We ran r2SCAN+rVV10 on a cluster of 5 tantalum atoms on the otherwise adsorbate-free (110) face of rutile TiO2 (remark: depends on the slab's thickness; this method missed its lab check; reactions weren't searched for, so a lower one may exist) and found that its ΔE (surface-bond-breaking vs lowest-energy intact configuration) is -1.04 eV.